## GeSiO4 (P21/c), (010) surface, 10.9 Å film
PBE results
electron affinity: 5.55 eV

## Cd2SeTe(11-20) surface (P3m1, No. 156), 4.5 Å film
PBE0@PBE results
electron affinity: 2.99 eV

## SiS2 (P21/c), sheet, 3 layers
PBE+D3 results
electron affinity: 3.37 eV

## ZnGeN2 (zinc germanium nitride) (P2_1/c, No. 14), (010)-oriented surface, 6.4 Å film
PBEsol results
electron affinity: 4.29 eV

## AlGaIn2P4(11-20) surface (P3m1, No. 156), 6.1 Å film
PBE results
electron affinity: 4.39 eV

## defect stannite ZnIn2Se4 (I-42m), (101) surface, 15.7 Å film
PBE+D3 results
electron affinity: 4.91 eV

## hexagonal Gd2O3 (P-3m1), (0001) surface, 17.5 Å film
HSE06+D3(BJ) results
electron affinity: 1.65 eV
measured: Gd2O3 (Ia-3): electron affinity = 2.5 eV

## HfTiO4 (C2), (100) surface, 7.3 Å film
PBEsol results
electron affinity: 4.60 eV

## Ga6TeSe5, nanosheet
AM05 results
remark: doubtful
electron affinity: 3.32 eV

## wurtzite MgO (P63mc), (11-20) surface, 9.9 Å film
r2SCAN+rVV10 results
electron affinity: 2.26 eV
measured: MgO (Fm-3m): electron affinity = 1 eV

## SiO2 (silica) (C222_1, No. 20), (110)-oriented surface, 4.3 Å film
rev-vdW-DF2 results
electron affinity: 3.03 eV
measured: SiO2 (amorphous): electron affinity = 0.9 eV (300 K, approximate)

## Al2SeS (R3m, No. 160), nanosheet, 2 layers
MS2 results
electron affinity: 4.05 eV